Simulation summary

Task: estimate the AM05 result for Cd1 Mg3 S3 Se3 Zn2 in #8 (remark: doubtful: it includes the strain energy of another functional's geometry).
Answer: mixing energy relative to MgZnSSe and MgCdSSe in the Cm structure 4.764 meV/atom